| Compound | Symmetry | Method | Energy of formation [eV/atom] | observed |
|---|---|---|---|---|
| Au$_3$HgBi$_2$ | R$\bar{3}$m | DFT (r2SCAN) | 0.08 | - |
| SrMgIn8 | P4/m | DFT (r2SCAN) | -0.17 | - |
| AlRh(BO$_3$)$_2$ | R$\bar{3}$ | DFT (r2SCAN) | -2.35 | - |
| 1T-MoS$_2$ | - | DFT (PBEsol) | -0.69 | MoS2 (P63/mmc): formation enthalpy -275.31 kJ/mol (298 K) |
| ordered TlI$_{0.25}$Cl$_{0.75}$ | Im$\bar{3}$m | r²SCAN+rVV10 | -1.05 | - |
| AcS$_3$ | P6$_3$/m | DFT (r2SCAN) | -0.91 | - |
| LuCo2Si2 | I4/mmm | DFT (r2SCAN) | -0.75 | - |
| Mg$_2$In | Pnma | DFT (PBEsol) | -0.11 | - |
| Hg$_3$HfCl$_6$ | P$\bar{1}$ | rev-vdW-DF2 | -1.25 | - |
| NiTeO4 | P21/c | r²SCAN+rVV10 | -1.19 | - |
| HfTaB3 | Cmcm | DFT (PBEsol) | -0.32 | - |
| Na$_3$RhF$_6$ | Fm$\bar{3}$m | r²SCAN+rVV10 | -2.49 | - |